Relaxed structures from a DFT study of an adlayer of acac on Al-terminated Ni2Al3(10-11)

They can include metastable forms and reference structures, such as a clean host or a free molecule. Learned potentials proposed many of the starting structures, and made any amorphous part.

A slab (Al60C15H21Ni30O6), relaxed in rev-vdW-DF2 with the first 50 atoms held:
132
Lattice="11.7163 0 0 -5.5533 10.3166 0 0 0 30" pbc="T T F"
Al 5.361 1.13 6
Al 1.908 3.193 6
Al -1.546 5.256 6
Al 6.716 7.32 6
Al 3.262 9.383 6
Al 2.685 0.572 6.107
Al 8.154 1.882 6.054
Al -0.769 2.635 6.107
Al 4.7 3.946 6.054
Al 7.493 4.698 6.107
Al 1.246 6.009 6.054
Al 4.039 6.762 6.107
Al -2.208 8.072 6.054
Al 0.585 8.825 6.107
Al 6.055 10.136 6.054
Ni 9.837 0.777 7.418
Ni 6.383 2.841 7.418
Ni 2.929 4.904 7.418
Ni -0.524 6.967 7.418
Ni -3.978 9.031 7.418
Ni 7.162 0.221 7.528
Ni 3.708 2.284 7.528
Ni 0.254 4.348 7.528
Ni -3.2 6.411 7.528
Ni 5.063 8.474 7.528
Al 2.598 0.427 8.839
Al -0.856 2.49 8.839
Al 7.407 4.553 8.839
Al 3.953 6.617 8.839
Al 0.499 8.68 8.839
Al 5.391 1.179 8.892
Al 8.184 1.932 8.946
Al 1.937 3.243 8.892
Al 4.73 3.995 8.946
Al -1.517 5.306 8.892
Al 1.276 6.059 8.946
Al 6.746 7.369 8.892
Al -2.178 8.122 8.946
Al 3.292 9.433 8.892
Al 6.085 10.185 8.946
Ni 7.074 0.074 10.257
Ni 3.62 2.138 10.257
Ni 0.166 4.201 10.257
Ni -3.287 6.264 10.257
Ni 4.975 8.328 10.257
Ni 0.945 1.582 10.366
Ni 9.207 3.645 10.366
Ni 5.753 5.708 10.366
Ni 2.299 7.771 10.366
Ni -1.155 9.835 10.366
Al 8.106 1.798 11.59
Al 4.636 3.856 11.643
Al 2.605 0.457 11.683
Al 5.416 1.227 11.731
Al -0.848 2.528 11.718
Al 1.974 3.308 11.742
Al 7.425 4.585 11.708
Al 1.205 5.912 11.707
Al 6.769 7.422 11.749
Al -2.245 7.983 11.659
Al 0.516 8.677 11.721
Al 5.999 10.038 11.66
Al -1.473 5.343 11.765
Al 3.982 6.651 11.756
Al 3.306 9.456 11.78
Ni 6.4 2.881 13.13
Ni 9.085 3.514 13.144
Ni 5.688 5.496 13.13
Ni 9.906 0.779 13.208
Ni 0.826 1.45 13.157
Ni -3.912 9.126 13.216
Ni -1.225 9.757 13.166
Ni 2.974 5.01 13.253
Ni -0.495 6.996 13.262
Ni 2.232 7.563 13.266
Al 8.091 1.689 14.271
Al 2.702 0.588 14.439
Al 1.923 3.179 14.401
Al 7.01 7.082 14.369
Al 5.617 1.042 14.477
Al -0.923 2.565 14.502
Al 4.618 3.854 14.461
Al -1.944 5.431 14.46
Al -2.252 8.051 14.467
Al 0.536 8.764 14.479
Al 3.082 9.452 14.54
Al 6.037 10.05 14.521
Al 7.313 4.412 14.683
Al 4.076 6.664 14.679
Al 1.13 5.911 14.765
O 5.58 7.554 15.437
O 0.91 4.196 15.514
O 2.921 2.047 15.581
C -0.323 3.651 16.137
C 5.471 8.869 16.102
C 4.086 2.82 16.153
O 6.8 3.703 16.374
O 0.451 6.586 16.417
O 3.318 6.771 16.428
C -1.187 4.837 16.508
C 3.997 9.047 16.486
C 5.211 1.916 16.55
C 6.457 2.515 16.817
C -0.66 6.089 16.887
H -2.106 4.554 17.037
C 3.278 7.928 17.006
H 0.741 2.03 17.141
H 2.752 4.264 17.117
H -4.297 8.698 17.053
H 3.86 9.961 17.081
H 4.976 1.04 17.18
H 8.477 1.877 17.178
H -1.588 7.988 17.246
C 6.361 8.833 17.338
C 0.064 2.864 17.386
C 3.576 3.585 17.366
C 7.486 1.823 17.663
H -0.844 2.444 17.849
H 4.399 4.192 17.774
C -1.45 7.018 17.761
H 7.225 0.775 17.855
H 1.445 8.615 17.863
H 6.281 9.781 17.894
H -2.43 6.608 18.035
H 6.075 8.002 18.011
H 0.562 3.51 18.133
H 3.235 2.884 18.153
C 2.355 8.077 18.18
H 2.046 7.09 18.546
H 7.572 2.355 18.626
H -0.873 7.227 18.678
H 2.834 8.658 18.981

A slab (Al60C15H21Ni30O6), relaxed in rev-vdW-DF2 with the first 50 atoms held:
132
Lattice="11.7163 0 0 -5.5533 10.3166 0 0 0 30" pbc="T T F"
Al 5.361 1.13 6
Al 1.908 3.193 6
Al -1.546 5.256 6
Al 6.716 7.32 6
Al 3.262 9.383 6
Al 2.685 0.572 6.107
Al 8.154 1.882 6.054
Al -0.769 2.635 6.107
Al 4.7 3.946 6.054
Al 7.493 4.698 6.107
Al 1.246 6.009 6.054
Al 4.039 6.762 6.107
Al -2.208 8.072 6.054
Al 0.585 8.825 6.107
Al 6.055 10.136 6.054
Ni 9.837 0.777 7.418
Ni 6.383 2.841 7.418
Ni 2.929 4.904 7.418
Ni -0.524 6.967 7.418
Ni -3.978 9.031 7.418
Ni 7.162 0.221 7.528
Ni 3.708 2.284 7.528
Ni 0.254 4.348 7.528
Ni -3.2 6.411 7.528
Ni 5.063 8.474 7.528
Al 2.598 0.427 8.839
Al -0.856 2.49 8.839
Al 7.407 4.553 8.839
Al 3.953 6.617 8.839
Al 0.499 8.68 8.839
Al 5.391 1.179 8.892
Al 8.184 1.932 8.946
Al 1.937 3.243 8.892
Al 4.73 3.995 8.946
Al -1.517 5.306 8.892
Al 1.276 6.059 8.946
Al 6.746 7.369 8.892
Al -2.178 8.122 8.946
Al 3.292 9.433 8.892
Al 6.085 10.185 8.946
Ni 7.074 0.074 10.257
Ni 3.62 2.138 10.257
Ni 0.166 4.201 10.257
Ni -3.287 6.264 10.257
Ni 4.975 8.328 10.257
Ni 0.945 1.582 10.366
Ni 9.207 3.645 10.366
Ni 5.753 5.708 10.366
Ni 2.299 7.771 10.366
Ni -1.155 9.835 10.366
Al 4.655 3.857 11.629
Al 1.186 5.937 11.641
Al 2.623 0.432 11.682
Al 5.43 1.232 11.747
Al 8.099 1.776 11.679
Al -0.868 2.481 11.671
Al 7.433 4.592 11.706
Al 3.964 6.657 11.721
Al 6.789 7.423 11.732
Al -2.275 7.985 11.702
Al 5.974 10.044 11.662
Al 1.969 3.284 11.759
Al -1.492 5.35 11.755
Al 0.513 8.714 11.761
Al 3.297 9.478 11.784
Ni 0.893 1.434 13.073
Ni 5.668 5.586 13.115
Ni 6.445 2.921 13.172
Ni 9.091 3.474 13.175
Ni 2.964 4.944 13.208
Ni 2.218 7.633 13.176
Ni -3.977 9.132 13.186
Ni 9.858 0.833 13.257
Ni -0.559 7.022 13.286
Ni -1.239 9.649 13.266
Al 5.235 1.253 14.44
Al -0.768 2.594 14.393
Al 4.664 3.876 14.404
Al 1.167 5.835 14.401
Al 6.44 7.51 14.377
Al 2.614 0.421 14.454
Al 1.767 3.22 14.486
Al 7.416 4.591 14.491
Al -1.408 5.125 14.484
Al 3.963 6.629 14.544
Al 3.548 9.232 14.514
Al 0.563 8.655 14.626
Al 6.046 10.174 14.592
Al 8.104 1.763 14.677
Al -2.379 7.93 14.693
O 6.671 0.816 15.46
O 7.84 7.062 15.505
O 4.238 2.517 15.567
C 2.816 2.505 16.124
C 7.956 5.715 16.113
C 1.264 9.839 16.164
O 0.249 0.585 16.303
O 8.899 1.706 16.419
O -1.512 7.773 16.38
C -2.321 5.524 16.54
C 2.768 9.707 16.484
C 2.604 1.073 16.567
C 1.431 0.356 16.835
C -1.449 6.566 16.895
C 8.962 0.56 17.015
H 5.983 5.842 17.026
H 3.092 4.455 17.06
H -2.153 4.576 17.064
H 2.949 8.816 17.102
H 3.456 0.702 17.151
H 0.673 6.551 17.21
C 2.843 3.418 17.344
C 7.028 5.641 17.32
H -0.597 9.905 17.303
H 7.012 8.69 17.42
C 0.487 9.939 17.471
H 1.848 3.426 17.816
H 7.065 4.63 17.758
C -0.255 6.301 17.761
C -4.062 9.505 17.782
H -3.041 9.132 17.928
H 6.298 0.557 18.003
H 3.585 3.068 18.087
H -0.207 5.256 18.093
H 7.321 6.368 18.101
H 0.736 9.086 18.119
C 9.743 0.505 18.291
H 10.487 1.31 18.333
H 4.678 9.845 18.411
H -0.289 6.961 18.643
H -4.458 9.841 18.757
H 9.035 0.626 19.13

A slab (Al60C15H21Ni30O6), relaxed in rev-vdW-DF2 with the first 50 atoms held:
132
Lattice="11.7163 0 0 -5.5533 10.3166 0 0 0 30" pbc="T T F"
Al 5.361 1.13 6
Al 1.908 3.193 6
Al -1.546 5.256 6
Al 6.716 7.32 6
Al 3.262 9.383 6
Al 2.685 0.572 6.107
Al 8.154 1.882 6.054
Al -0.769 2.635 6.107
Al 4.7 3.946 6.054
Al 7.493 4.698 6.107
Al 1.246 6.009 6.054
Al 4.039 6.762 6.107
Al -2.208 8.072 6.054
Al 0.585 8.825 6.107
Al 6.055 10.136 6.054
Ni 9.837 0.777 7.418
Ni 6.383 2.841 7.418
Ni 2.929 4.904 7.418
Ni -0.524 6.967 7.418
Ni -3.978 9.031 7.418
Ni 7.162 0.221 7.528
Ni 3.708 2.284 7.528
Ni 0.254 4.348 7.528
Ni -3.2 6.411 7.528
Ni 5.063 8.474 7.528
Al 2.598 0.427 8.839
Al -0.856 2.49 8.839
Al 7.407 4.553 8.839
Al 3.953 6.617 8.839
Al 0.499 8.68 8.839
Al 5.391 1.179 8.892
Al 8.184 1.932 8.946
Al 1.937 3.243 8.892
Al 4.73 3.995 8.946
Al -1.517 5.306 8.892
Al 1.276 6.059 8.946
Al 6.746 7.369 8.892
Al -2.178 8.122 8.946
Al 3.292 9.433 8.892
Al 6.085 10.185 8.946
Ni 7.074 0.074 10.257
Ni 3.62 2.138 10.257
Ni 0.166 4.201 10.257
Ni -3.287 6.264 10.257
Ni 4.975 8.328 10.257
Ni 0.945 1.582 10.366
Ni 9.207 3.645 10.366
Ni 5.753 5.708 10.366
Ni 2.299 7.771 10.366
Ni -1.155 9.835 10.366
Al 4.66 3.859 11.623
Al 1.177 5.947 11.644
Al 5.98 10.073 11.584
Al 2.631 0.454 11.706
Al 5.432 1.23 11.748
Al 8.1 1.783 11.678
Al -0.846 2.525 11.74
Al 1.981 3.295 11.74
Al 7.452 4.578 11.719
Al 3.968 6.664 11.71
Al 6.785 7.424 11.706
Al -2.257 7.967 11.688
Al -1.507 5.338 11.787
Al 0.499 8.726 11.773
Al 3.301 9.476 11.786
Ni 0.865 1.431 13.076
Ni 5.691 5.572 13.113
Ni -3.94 9.07 13.141
Ni 6.422 2.925 13.167
Ni 9.133 3.415 13.238
Ni 2.982 4.985 13.178
Ni 2.205 7.664 13.177
Ni 9.813 0.845 13.259
Ni -0.551 7.003 13.281
Ni -1.313 9.645 13.3
Al 5.937 9.919 14.257
Al 5.135 1.263 14.428
Al 1.738 3.311 14.42
Al 4.657 3.901 14.4
Al 1.209 5.894 14.422
Al 6.541 7.394 14.361
Al 2.467 0.402 14.512
Al 7.461 4.561 14.498
Al -1.264 4.983 14.512
Al 3.997 6.691 14.506
Al 0.512 8.666 14.625
Al 3.417 9.286 14.555
Al 8.027 1.763 14.671
Al -0.706 2.335 14.702
Al -2.319 7.893 14.719
O 6.58 0.83 15.436
O 7.91 7.034 15.522
O 4.194 2.553 15.556
C 2.777 2.659 16.087
C 8.016 5.678 16.124
C 1.156 9.871 16.166
O -0.04 1.588 16.38
O 8.744 1.759 16.44
O -1.465 7.729 16.407
C 2.358 1.275 16.491
C -2.264 5.475 16.55
C 2.661 9.754 16.519
C 1.016 0.931 16.773
C -1.395 6.517 16.909
H 3.176 4.597 17.006
H 6.043 5.823 17.037
C 8.784 0.637 17.076
H 3.077 0.722 17.117
H -2.107 4.53 17.084
H 2.826 8.876 17.161
H 6.049 9.46 17.227
H -0.747 10.018 17.218
C 2.849 3.582 17.293
C 7.089 5.634 17.334
H 0.726 6.525 17.251
C 0.329 10.003 17.439
H -3.914 9.33 17.571
C -4.782 10.003 17.592
H 1.85 3.668 17.748
H 7.132 4.638 17.803
C -0.206 6.257 17.786
H 6.148 0.615 17.98
H 3.552 3.191 18.054
H -0.15 5.209 18.106
H 7.381 6.391 18.087
H 0.508 9.142 18.099
C 9.399 0.67 18.439
H 10.203 1.416 18.492
H -4.97 10.292 18.64
H -0.264 6.906 18.675
H 4.206 9.999 18.751
H 8.605 0.968 19.148

A slab (Al60C20H28Ni30O8), relaxed in rev-vdW-DF2 with the first 50 atoms held:
146
Lattice="11.7163 0 0 -5.5533 10.3166 0 0 0 30" pbc="T T F"
Al 5.361 1.13 6
Al 1.908 3.193 6
Al -1.546 5.256 6
Al 6.716 7.32 6
Al 3.262 9.383 6
Al 2.685 0.572 6.107
Al 8.154 1.882 6.054
Al -0.769 2.635 6.107
Al 4.7 3.946 6.054
Al 7.493 4.698 6.107
Al 1.246 6.009 6.054
Al 4.039 6.762 6.107
Al -2.208 8.072 6.054
Al 0.585 8.825 6.107
Al 6.055 10.136 6.054
Ni 9.837 0.777 7.418
Ni 6.383 2.841 7.418
Ni 2.929 4.904 7.418
Ni -0.524 6.967 7.418
Ni -3.978 9.031 7.418
Ni 7.162 0.221 7.528
Ni 3.708 2.284 7.528
Ni 0.254 4.348 7.528
Ni -3.2 6.411 7.528
Ni 5.063 8.474 7.528
Al 2.598 0.427 8.839
Al -0.856 2.49 8.839
Al 7.407 4.553 8.839
Al 3.953 6.617 8.839
Al 0.499 8.68 8.839
Al 5.391 1.179 8.892
Al 8.184 1.932 8.946
Al 1.937 3.243 8.892
Al 4.73 3.995 8.946
Al -1.517 5.306 8.892
Al 1.276 6.059 8.946
Al 6.746 7.369 8.892
Al -2.178 8.122 8.946
Al 3.292 9.433 8.892
Al 6.085 10.185 8.946
Ni 7.074 0.074 10.257
Ni 3.62 2.138 10.257
Ni 0.166 4.201 10.257
Ni -3.287 6.264 10.257
Ni 4.975 8.328 10.257
Ni 0.945 1.582 10.366
Ni 9.207 3.645 10.366
Ni 5.753 5.708 10.366
Ni 2.299 7.771 10.366
Ni -1.155 9.835 10.366
Al 4.657 3.877 11.649
Al 1.198 5.947 11.649
Al 2.659 0.481 11.736
Al 5.463 1.24 11.687
Al 8.113 1.788 11.69
Al -0.847 2.526 11.731
Al 1.979 3.314 11.696
Al 7.436 4.604 11.728
Al 3.988 6.683 11.743
Al 6.796 7.427 11.741
Al -2.282 7.989 11.696
Al 5.972 10.049 11.651
Al -1.503 5.357 11.759
Al 0.512 8.726 11.778
Al 3.29 9.488 11.791
Ni 0.867 1.433 13.002
Ni 6.432 2.944 13.166
Ni 9.115 3.452 13.228
Ni 3.022 4.997 13.21
Ni 5.631 5.57 13.186
Ni 2.24 7.623 13.228
Ni -3.922 9.182 13.183
Ni -1.296 9.62 13.241
Ni 9.86 0.856 13.253
Ni -0.572 7.023 13.257
Al 5.197 1.2 14.28
Al 1.85 3.266 14.306
Al 1.132 5.807 14.375
Al 6.492 7.48 14.358
Al 4.624 3.764 14.515
Al 7.426 4.619 14.485
Al -1.38 5.104 14.477
Al 3.511 9.29 14.501
Al 6.04 10.076 14.524
Al -0.705 2.506 14.567
Al 0.54 8.661 14.584
Al 2.603 0.653 14.681
Al 8.083 1.776 14.68
Al 3.943 6.615 14.741
Al -2.364 8.002 14.76
O 6.598 0.86 15.412
O 7.88 7.086 15.538
O 1.919 2.193 15.798
C 8.012 5.717 16.105
C 1.195 9.878 16.096
C 0.517 2.018 16.248
O 4.612 3.919 16.319
O -3.023 10.024 16.32
O -1.424 7.728 16.378
C 2.708 9.766 16.43
O 8.744 1.778 16.486
C -2.258 5.502 16.516
C 0.321 0.543 16.583
O 3.687 6.633 16.588
C -1.405 6.544 16.921
C -4.164 10.017 16.95
H 2.883 8.866 17.025
C 8.754 0.634 17.082
H -2.132 4.561 17.066
H 6.086 5.884 17.1
H 11.146 0.375 17.191
H 0.698 3.902 17.249
H -0.693 10.01 17.186
C 7.119 5.591 17.335
H 3.857 1.665 17.417
H 0.681 6.374 17.391
C 0.385 9.933 17.382
C 0.379 2.879 17.493
C 4.09 3.776 17.485
H 7.098 4.539 17.664
H -0.666 2.915 17.835
C 3.474 6.182 17.785
C -0.297 6.324 17.907
H 6.46 8.427 17.894
H 6.254 0.467 18.011
C -4.328 9.002 18.041
H 0.54 9.007 17.954
C 4.197 2.434 18.126
H -3.476 8.314 18.057
C 3.541 4.849 18.194
H 7.488 6.204 18.177
H 1.014 2.507 18.321
H 5.256 2.229 18.352
H -0.379 5.364 18.427
C 9.206 0.624 18.515
H -0.318 7.14 18.645
H 2.32 7.837 18.59
H 9.823 1.496 18.759
H 4.185 10.015 18.771
C 3.183 7.208 18.85
H 4.055 7.876 18.949
H -4.406 9.518 19.013
H 8.3 0.652 19.148
H 3.615 2.367 19.054
H 3.236 4.642 19.219
H 2.998 6.736 19.822

A slab (Al60C20H28Ni30O8), relaxed in rev-vdW-DF2 with the first 50 atoms held:
146
Lattice="11.7163 0 0 -5.5533 10.3166 0 0 0 30" pbc="T T F"
Al 5.361 1.13 6
Al 1.908 3.193 6
Al -1.546 5.256 6
Al 6.716 7.32 6
Al 3.262 9.383 6
Al 2.685 0.572 6.107
Al 8.154 1.882 6.054
Al -0.769 2.635 6.107
Al 4.7 3.946 6.054
Al 7.493 4.698 6.107
Al 1.246 6.009 6.054
Al 4.039 6.762 6.107
Al -2.208 8.072 6.054
Al 0.585 8.825 6.107
Al 6.055 10.136 6.054
Ni 9.837 0.777 7.418
Ni 6.383 2.841 7.418
Ni 2.929 4.904 7.418
Ni -0.524 6.967 7.418
Ni -3.978 9.031 7.418
Ni 7.162 0.221 7.528
Ni 3.708 2.284 7.528
Ni 0.254 4.348 7.528
Ni -3.2 6.411 7.528
Ni 5.063 8.474 7.528
Al 2.598 0.427 8.839
Al -0.856 2.49 8.839
Al 7.407 4.553 8.839
Al 3.953 6.617 8.839
Al 0.499 8.68 8.839
Al 5.391 1.179 8.892
Al 8.184 1.932 8.946
Al 1.937 3.243 8.892
Al 4.73 3.995 8.946
Al -1.517 5.306 8.892
Al 1.276 6.059 8.946
Al 6.746 7.369 8.892
Al -2.178 8.122 8.946
Al 3.292 9.433 8.892
Al 6.085 10.185 8.946
Ni 7.074 0.074 10.257
Ni 3.62 2.138 10.257
Ni 0.166 4.201 10.257
Ni -3.287 6.264 10.257
Ni 4.975 8.328 10.257
Ni 0.945 1.582 10.366
Ni 9.207 3.645 10.366
Ni 5.753 5.708 10.366
Ni 2.299 7.771 10.366
Ni -1.155 9.835 10.366
Al 1.197 5.937 11.65
Al 6.006 10.054 11.617
Al 2.66 0.473 11.732
Al 5.451 1.245 11.681
Al 8.086 1.792 11.672
Al -0.858 2.498 11.677
Al 1.976 3.306 11.729
Al 4.646 3.874 11.655
Al 7.417 4.602 11.717
Al 3.985 6.664 11.744
Al 6.791 7.425 11.744
Al -2.269 7.975 11.713
Al 3.303 9.485 11.74
Al -1.498 5.353 11.768
Al 0.511 8.724 11.784
Ni 0.894 1.453 13.085
Ni 9.822 0.84 13.199
Ni 6.424 2.936 13.172
Ni 9.089 3.468 13.17
Ni 3 4.965 13.243
Ni 5.625 5.562 13.209
Ni 2.252 7.612 13.198
Ni -3.898 9.159 13.165
Ni -0.569 7.02 13.294
Ni -1.292 9.603 13.294
Al 5.276 1.168 14.294
Al 6.016 10.035 14.349
Al -0.79 2.538 14.408
Al 1.763 3.282 14.397
Al 1.145 5.851 14.388
Al 6.526 7.461 14.384
Al 3.535 9.234 14.414
Al 4.628 3.75 14.544
Al 7.419 4.62 14.486
Al -1.388 5.094 14.491
Al 2.617 0.601 14.65
Al 0.589 8.664 14.595
Al 8.078 1.796 14.668
Al 3.946 6.578 14.756
Al -2.372 8.181 15.008
O 6.657 0.86 15.476
O -3.804 7.104 15.582
O 2.275 2.157 15.852
C 8.028 5.719 16.108
C 1.305 9.856 16.123
O -2.859 9.805 16.195
O 8.985 1.729 16.341
O 4.743 3.76 16.328
C 2.784 9.738 16.439
C -2.252 5.444 16.518
O -1.334 7.636 16.464
O 3.636 6.492 16.562
C 9.139 0.515 16.817
H 3.036 8.803 16.942
H 11.261 0.633 17.043
H -2.166 4.481 17.04
C -1.365 6.437 16.964
H 6.101 5.908 17.084
C 1.97 2.172 17.168
H 0.175 3.315 17.288
H 1.657 4.289 17.296
C 7.129 5.614 17.332
H -0.53 10.044 17.274
C 0.537 9.837 17.434
H 0.701 6.216 17.476
C -3.06 10.073 17.504
C 10.377 0.324 17.634
C 4.525 3.752 17.605
C 1.22 3.347 17.66
H 7.109 4.575 17.692
C 3.582 6.088 17.809
C 2.145 1.025 17.939
H 0.607 8.839 17.887
H 4.67 1.656 18.017
C -0.29 6.156 17.962
H 4.964 9.603 17.963
H 6.507 0.255 18.144
H -3.573 8.082 18.077
H 6.191 2.543 18.167
H 7.49 6.249 18.161
C 3.956 4.837 18.292
C 5.106 2.603 18.365
H -0.406 5.178 18.44
H 10.348 0.992 18.511
H 2.234 7.636 18.502
C -3.008 8.939 18.469
H -1.976 8.593 18.639
H -0.312 6.94 18.736
H 1.204 3.372 18.76
C 3.152 7.121 18.818
H 3.932 7.895 18.922
H 1.924 1.127 19.003
H 4.939 2.694 19.446
H 3.848 4.702 19.369
H -3.436 9.244 19.433
H 2.984 6.673 19.805

A slab (Al60C20H28Ni30O8), relaxed in rev-vdW-DF2 with the first 50 atoms held:
146
Lattice="11.7163 0 0 -5.5533 10.3166 0 0 0 30" pbc="T T F"
Al 5.361 1.13 6
Al 1.908 3.193 6
Al -1.546 5.256 6
Al 6.716 7.32 6
Al 3.262 9.383 6
Al 2.685 0.572 6.107
Al 8.154 1.882 6.054
Al -0.769 2.635 6.107
Al 4.7 3.946 6.054
Al 7.493 4.698 6.107
Al 1.246 6.009 6.054
Al 4.039 6.762 6.107
Al -2.208 8.072 6.054
Al 0.585 8.825 6.107
Al 6.055 10.136 6.054
Ni 9.837 0.777 7.418
Ni 6.383 2.841 7.418
Ni 2.929 4.904 7.418
Ni -0.524 6.967 7.418
Ni -3.978 9.031 7.418
Ni 7.162 0.221 7.528
Ni 3.708 2.284 7.528
Ni 0.254 4.348 7.528
Ni -3.2 6.411 7.528
Ni 5.063 8.474 7.528
Al 2.598 0.427 8.839
Al -0.856 2.49 8.839
Al 7.407 4.553 8.839
Al 3.953 6.617 8.839
Al 0.499 8.68 8.839
Al 5.391 1.179 8.892
Al 8.184 1.932 8.946
Al 1.937 3.243 8.892
Al 4.73 3.995 8.946
Al -1.517 5.306 8.892
Al 1.276 6.059 8.946
Al 6.746 7.369 8.892
Al -2.178 8.122 8.946
Al 3.292 9.433 8.892
Al 6.085 10.185 8.946
Ni 7.074 0.074 10.257
Ni 3.62 2.138 10.257
Ni 0.166 4.201 10.257
Ni -3.287 6.264 10.257
Ni 4.975 8.328 10.257
Ni 0.945 1.582 10.366
Ni 9.207 3.645 10.366
Ni 5.753 5.708 10.366
Ni 2.299 7.771 10.366
Ni -1.155 9.835 10.366
Al 8.097 1.819 11.637
Al 6.011 10.052 11.646
Al 2.624 0.475 11.741
Al -0.821 2.553 11.735
Al 1.985 3.296 11.735
Al 4.625 3.857 11.678
Al 1.166 5.935 11.673
Al 3.982 6.656 11.704
Al 6.8 7.426 11.694
Al -2.249 7.981 11.707
Al 0.503 8.704 11.723
Al 3.323 9.508 11.688
Al 5.407 1.219 11.771
Al 7.436 4.583 11.754
Al -1.512 5.367 11.79
Ni 2.212 7.641 13.13
Ni 9.926 0.857 13.188
Ni 0.801 1.425 13.166
Ni 9.145 3.455 13.215
Ni 2.956 5.05 13.187
Ni 5.662 5.488 13.178
Ni -3.94 9.116 13.19
Ni 6.336 2.904 13.255
Ni -0.472 7.063 13.29
Ni -1.252 9.662 13.261
Al 1.588 3.372 14.327
Al 6.586 7.361 14.299
Al 3.348 9.359 14.299
Al 8.007 1.586 14.355
Al 2.581 0.491 14.509
Al 5.439 1.076 14.522
Al -1.253 5.122 14.474
Al 4.048 6.765 14.464
Al 5.987 9.958 14.521
Al 7.487 4.506 14.56
Al 1.266 5.988 14.633
Al 0.64 8.803 14.564
Al 4.506 3.849 14.653
Al -2.287 7.95 14.699
Al -0.905 2.462 14.751
O -3.761 6.993 15.427
O 3.01 2.977 15.45
C 3.134 1.653 16.093
C 8.135 5.688 16.1
O 6.123 10.211 16.297
O 5.266 3.767 16.391
C -2.07 5.582 16.407
O 0.918 8.787 16.371
C 4.621 1.487 16.483
O 1.443 5.993 16.464
O -1.664 7.919 16.498
O -1.272 2.421 16.575
C 5.242 2.647 17.039
H -1.859 4.672 16.972
C -1.537 6.758 17.036
H 4.739 0.581 17.096
H 1.233 1.924 17.103
H 6.275 5.869 17.223
C 2.271 1.66 17.347
C 1.783 8.8 17.332
H 7.642 0.587 17.364
C 7.35 5.721 17.4
C 2.28 6.356 17.389
H 3.274 4.474 17.533
H 5.576 7.931 17.538
C 5.776 10.038 17.527
H 2.266 0.659 17.807
C 10.385 2.013 17.805
C 2.519 7.685 17.752
H 7.46 4.758 17.914
H -4.545 8.518 18.016
H 2.648 2.38 18.096
H 7.722 6.509 18.077
C 6.092 8.712 18.124
C 1.887 10.086 18.081
C 2.876 5.246 18.202
C 10.745 0.743 18.272
H 7.011 2.582 18.28
C 5.917 2.665 18.381
C -0.867 6.702 18.375
H 9.004 3.531 18.484
H -0.253 5.797 18.465
H 0.913 10.298 18.549
H -0.254 7.592 18.555
H 3.213 7.848 18.577
C 9.908 3.009 18.828
H 2.082 4.771 18.806
H 5.705 3.629 18.866
H 3.666 5.605 18.876
H 2.666 10.071 18.852
H 5.565 1.849 19.022
H -1.037 3.782 18.986
H -1.653 6.646 19.15
H 5.804 8.636 19.181
H 10.578 0.547 19.331
H 9.703 2.529 19.793
